Computed values

amorphous In-Ga-Zn oxide (In:Ga:Zn = 1:4:1), Ga atom (bonded to 4 O; 3.33 Å from the defect) at an O vacancy holding two H (charge +2; as one H on metal and a hydroxyl; the missing O was bonded to 1 In, 1 Ga and 2 Zn; nearest metals Zn at 1.9 Å, Zn at 2.0 Å, Ga at 2.2 Å, In at 2.4 Å and Ga at 3.5 Å) by DFT-r2SCAN (remark: such values missed their lab check; a learned potential made the glass; the structure isn't a minimum in HSE06) -> nuclear quadrupole coupling constant C_Q of ⁷¹Ga -4.7 MHz, asymmetry η_Q of the quadrupole coupling tensor 0.66
a-In–Ga–Zn–O with cation ratio In:Ga:Zn = 2:3:1, Ga atom (bonded to 4 O; to 5 O without the defect; 3.00 Å from the defect) at interstitial H (charge -1; as H on metal; nearest metals Ga at 1.7 Å, In at 1.9 Å, Ga at 2.8 Å, Ga at 3.0 Å and Ga at 3.0 Å) by HSE06 on r2SCAN geometries (remark: such values missed their lab check; a learned potential made the glass; usually not the lowest form at this charge) -> nuclear quadrupole coupling constant C_Q of ⁷¹Ga 32.3 MHz
a-GaZnO (Ga:Zn = 5:1), Ga atom (bonded to 5 O; 3.96 Å from the defect) at interstitial H (charge +1; as a hydroxyl; nearest metals Ga at 2.4 Å, Ga at 2.5 Å, Ga at 2.7 Å, Ga at 3.1 Å and Ga at 3.4 Å) by DFT-r2SCAN (remark: such values missed their lab check; a learned potential made the glass; includes a lasting rearrangement of the glass) -> nuclear quadrupole coupling constant C_Q of ⁷¹Ga 18.0 MHz, asymmetry η_Q of the quadrupole coupling tensor 0.56
a-In–Ga–Zn–O with cation ratio In:Ga:Zn = 1:1:2, Ga atom (bonded to 4 O at 1.83 to 1.91 Å) (the lower in coupling of 2 such), defect-free, quenched sample 8 by DFT-r2SCAN (remark: such values missed their lab check; a learned potential made the glass) -> nuclear quadrupole coupling constant C_Q of ⁷¹Ga -10.3 MHz, asymmetry η_Q of the quadrupole coupling tensor 0.84
a-InGaO (In:Ga = 2:1), Ga atom (neighbours O at 1.94, 1.95, 1.98, 1.98 and 1.99 Å; H at 1.83 Å; nearest metal In at 2.86 Å; 1.83 Å from the defect) at an O vacancy holding one H (charge +1; as H on metal; the missing O was bonded to 2 In and 1 Ga; nearest metals In at 1.9 Å, Ga at 2.0 Å, In at 2.5 Å, In at 3.4 Å and In at 3.4 Å) by HSE06 on r2SCAN geometries (remark: such values missed their lab check; a learned potential made the glass) -> nuclear quadrupole coupling constant C_Q of ⁷¹Ga -7.4 MHz, asymmetry η_Q of the quadrupole coupling tensor 0.67
a-GaZnO (Ga:Zn = 2:1), Ga atom (neighbours O at 1.81, 1.83 and 1.96 Å; H at 1.68 Å; nearest metal Ga at 2.85 Å; 1.68 Å from the defect) at an O vacancy holding two H (charge +2; as one H on metal and a hydroxyl; the missing O was bonded to 2 Ga and 1 Zn; nearest metals Ga at 1.8 Å, Ga at 1.9 Å, Zn at 3.2 Å, Ga at 3.4 Å and Ga at 3.5 Å) by HSE06 on r2SCAN geometries (remark: such values missed their lab check; a learned potential made the glass) -> nuclear quadrupole coupling constant C_Q of ⁷¹Ga -26.0 MHz, asymmetry η_Q of the quadrupole coupling tensor 0.75
a-In–Ga–Zn–O with cation ratio In:Ga:Zn = 2:1:3, Ga atom (bonded to 5 O; 3.69 Å from the defect) at interstitial H (charge -1; as H on metal; nearest metals Ga at 1.6 Å, In at 2.1 Å, In at 2.9 Å, Zn at 3.4 Å and Ga at 3.7 Å) by DFT-r2SCAN (remark: such values missed their lab check; a learned potential made the glass; usually not the lowest form at this charge; includes a lasting rearrangement of the glass) -> nuclear quadrupole coupling constant C_Q of ⁷¹Ga 12.6 MHz, asymmetry η_Q of the quadrupole coupling tensor 0.21
a-In–Ga–Zn–O with cation ratio In:Ga:Zn = 1:3:6, Ga atom (bonded to 4 O; 2.97 Å from the defect) at an O vacancy (charge +2; the missing O was bonded to 1 Ga and 3 Zn; nearest metals Zn at 2.0 Å, Zn at 2.0 Å, Ga at 2.2 Å, Zn at 2.8 Å and Ga at 3.0 Å) by DFT-r2SCAN (remark: such values missed their lab check; a learned potential made the glass; includes a lasting rearrangement of the glass) -> nuclear quadrupole coupling constant C_Q of ⁷¹Ga 5.4 MHz, asymmetry η_Q of the quadrupole coupling tensor 0.87
a-In–Ga–Zn–O with cation ratio In:Ga:Zn = 1:2:1, Ga atom (bonded to 4 O; 2.89 Å from the defect) at interstitial H (charge +1; as a hydroxyl; nearest metals Ga at 2.4 Å, Ga at 2.8 Å, Ga at 2.8 Å, Zn at 2.8 Å and Ga at 2.9 Å) by DFT-r2SCAN (remark: such values missed their lab check; a learned potential made the glass; includes a lasting rearrangement of the glass; the sign means little, as η is near 1) -> nuclear quadrupole coupling constant C_Q of ⁷¹Ga -22.5 MHz, asymmetry η_Q of the quadrupole coupling tensor 0.99
amorphous Ga2O3, Ga atom (bonded to 5 O; 3.62 Å from the defect) at interstitial H (charge -1; as H on metal; nearest metals Ga at 1.7 Å, Ga at 1.8 Å, Ga at 2.6 Å, Ga at 2.9 Å and Ga at 3.2 Å) by HSE06 on r2SCAN geometries (remark: such values missed their lab check; a learned potential made the glass; usually not the lowest form at this charge) -> nuclear quadrupole coupling constant C_Q of ⁷¹Ga 20.3 MHz
a-InGaO (In:Ga = 1:2), Ga atom (bonded to 4 O; 2.70 Å from the defect) at interstitial H (charge +1; as a hydroxyl; nearest metals Ga at 2.5 Å, In at 2.6 Å, Ga at 2.7 Å, Ga at 2.8 Å and In at 3.2 Å) by DFT-r2SCAN (remark: such values missed their lab check; a learned potential made the glass) -> nuclear quadrupole coupling constant C_Q of ⁷¹Ga 12.5 MHz, asymmetry η_Q of the quadrupole coupling tensor 0.52
a-InGaO (In:Ga = 3:1), Ga atom (bonded to 4 O; 3.65 Å from the defect) at an O vacancy holding one H (charge -1; as H on metal; the missing O was bonded to 2 In and 2 Ga; nearest metals Ga at 1.8 Å, In at 2.3 Å, In at 2.6 Å, Ga at 3.4 Å and Ga at 3.5 Å) by LAK on r2SCAN geometries (remark: such values missed their lab check; a learned potential made the glass; the structure isn't a minimum in HSE06; it may ionize in a larger cell; metals trap two of the electrons, and in HSE06 such forms are almost never as stable as charge +1; includes a lasting rearrangement of the glass) -> nuclear quadrupole coupling constant C_Q of ⁷¹Ga 22.0 MHz
amorphous InGaZnO4 with a low mass density of 5.53 g cm⁻³, Ga atom (neighbours O at 1.80, 1.82 and 1.86 Å; H at 1.69 Å; nearest metal Ga at 3.15 Å; 1.69 Å from the defect) at an O vacancy with one H 3.2 Å away (charge -1; as H on metal; the missing O was bonded to 3 In and 1 Ga; the metals nearest to the vacant site are Zn at 1.4 Å, In at 1.8 Å, In at 2.3 Å, Ga at 3.0 Å and Ga at 3.5 Å) by LAK on r2SCAN geometries (remark: such values missed their lab check; a learned potential made the glass; metals trap two of the electrons, and in HSE06 such forms are almost never as stable as charge +1; includes a lasting rearrangement of the glass) -> nuclear quadrupole coupling constant C_Q of ⁷¹Ga -20.4 MHz, asymmetry η_Q of the quadrupole coupling tensor 0.76
a-GaZnO (Ga:Zn = 1:1), Ga atom (bonded to 4 O; 3.82 Å from the defect) at an O vacancy holding one H (charge +1; as H on metal; the missing O was bonded to 3 Ga; nearest metals Ga at 1.9 Å, Ga at 2.4 Å, Ga at 2.8 Å, Zn at 2.9 Å and Zn at 3.4 Å) by LAK on r2SCAN geometries (remark: such values missed their lab check; a learned potential made the glass) -> nuclear quadrupole coupling constant C_Q of ⁷¹Ga 23.9 MHz
a-In–Ga–Zn–O with cation ratio In:Ga:Zn = 3:2:1, Ga atom (neighbours O at 1.83, 1.88 and 1.89 Å; H at 1.64 Å; nearest metal In at 3.08 Å; 1.64 Å from the defect) at an O vacancy holding two H (charge +2; as one H on metal and a hydroxyl; the missing O was bonded to 2 In and 2 Ga; nearest metals Ga at 1.7 Å, In at 2.3 Å, In at 2.4 Å, Ga at 2.6 Å and In at 3.5 Å) by HSE06 on r2SCAN geometries (remark: such values missed their lab check; a learned potential made the glass) -> nuclear quadrupole coupling constant C_Q of ⁷¹Ga -19.0 MHz, asymmetry η_Q of the quadrupole coupling tensor 0.58
a-In–Ga–Zn–O with cation ratio In:Ga:Zn = 5:1:6, Ga atom (bonded to 4 O at 1.83 to 1.90 Å), defect-free, quenched sample 5 by DFT-r2SCAN (remark: such values missed their lab check; a learned potential made the glass) -> nuclear quadrupole coupling constant C_Q of ⁷¹Ga -10.3 MHz, asymmetry η_Q of the quadrupole coupling tensor 0.86
a-InGaO (In:Ga = 1:1), Ga atom (bonded to 4 O; 2.40 Å from the defect) at interstitial H (charge -1; as a hydroxyl; nearest metals Ga at 2.4 Å, Ga at 2.6 Å, Ga at 2.6 Å, In at 2.7 Å and In at 3.4 Å) by DFT-r2SCAN (remark: such values missed their lab check; a learned potential made the glass; metals trap two of the electrons, and in HSE06 such forms are almost never as stable as charge +1) -> nuclear quadrupole coupling constant C_Q of ⁷¹Ga 12.3 MHz, asymmetry η_Q of the quadrupole coupling tensor 0.32
a-GaZnO (Ga:Zn = 1:2), Ga atom (bonded to 4 O; 3.52 Å from the defect) at an O vacancy with one H 4.0 Å away (charge -1; as H on metal; the missing O was bonded to 1 Ga and 2 Zn; the metals nearest to the vacant site are Zn at 1.4 Å, Zn at 1.7 Å, Ga at 2.1 Å, Ga at 3.1 Å and Zn at 3.2 Å) by DFT-r2SCAN (remark: such values missed their lab check; a learned potential made the glass; metals trap two of the electrons, and in HSE06 such forms are almost never as stable as charge +1) -> nuclear quadrupole coupling constant C_Q of ⁷¹Ga 14.5 MHz, asymmetry η_Q of the quadrupole coupling tensor 0.44
a-In–Ga–Zn–O with cation ratio In:Ga:Zn = 2:1:2, Ga atom (neighbours O at 1.82, 1.83 and 1.86 Å; H at 1.63 Å; nearest metal Zn at 2.96 Å; 1.63 Å from the defect) at an O vacancy holding two H (charge 0; as two H on metals; the missing O was bonded to 1 In, 1 Ga and 1 Zn; nearest metals Ga at 1.7 Å, Zn at 2.1 Å, In at 2.2 Å, Zn at 3.4 Å and Ga at 3.5 Å) by LAK on r2SCAN geometries (remark: such values missed their lab check; a learned potential made the glass) -> nuclear quadrupole coupling constant C_Q of ⁷¹Ga -9.7 MHz, asymmetry η_Q of the quadrupole coupling tensor 0.67
amorphous In-Ga-Zn oxide (In:Ga:Zn = 4:1:1), Ga atom (with a share of the trapped electrons; neighbours O at 1.86, 1.88 and 2.00 Å; nearest metal Zn at 2.44 Å; 4.07 Å from the defect) at interstitial H (charge -1; as a hydroxyl; nearest metals Zn at 2.4 Å, In at 2.7 Å, In at 3.1 Å, Ga at 3.1 Å and Ga at 3.2 Å) by HSE06 on r2SCAN geometries (remark: such values missed their lab check; a learned potential made the glass; it may ionize in a larger cell; metals trap two of the electrons, and in HSE06 such forms are almost never as stable as charge +1; includes a lasting rearrangement of the glass) -> nuclear quadrupole coupling constant C_Q of ⁷¹Ga 23.0 MHz, asymmetry η_Q of the quadrupole coupling tensor 0.26
a-In–Ga–Zn–O with cation ratio In:Ga:Zn = 1:3:2, Ga atom (bonded to 4 O; 2.89 Å from the defect) at an O vacancy (charge 0; the missing O was bonded to 2 In and 1 Ga; nearest metals In at 1.3 Å, In at 1.8 Å, Ga at 2.9 Å, Zn at 3.3 Å and Zn at 3.5 Å) by DFT-r2SCAN (remark: such values missed their lab check; a learned potential made the glass) -> nuclear quadrupole coupling constant C_Q of ⁷¹Ga 26.0 MHz, asymmetry η_Q of the quadrupole coupling tensor 0.45
a-InGaO (In:Ga = 1:5), Ga atom (bonded to 5 O at 1.86 to 2.10 Å), defect-free, quenched sample 5 by HSE06 on r2SCAN geometries (remark: such values missed their lab check; a learned potential made the glass) -> nuclear quadrupole coupling constant C_Q of ⁷¹Ga -13.6 MHz